Task: estimate the r2SCAN result for Ti2Nb4C3S3 in C2/c.
Answer: C44 138 GPa, C55 138 GPa, C66 118 GPa, C15 -0.4 GPa, C25 -1.4 GPa and C35 0.4 GPa

Q: What does r2SCAN give for YScO3 in Pnma?
A: The electron band mass is 2.90 m₀.

Q: What does r2SCAN give for CuTiS2 in R3m?
A: The color coordinate L* is 65, the a* is 10, the CIELAB yellow-blue coordinate b* is 1 and the chroma (C*_ab) is 10.

Q: What does r2SCAN give for Ru2RhPt6 in C2/m?
A: The mean Ru Bader volume is 13.2 Å3, the mean Rh Bader volume is 13.8 Å3 and the mean Pt Bader volume is 15.4 Å3.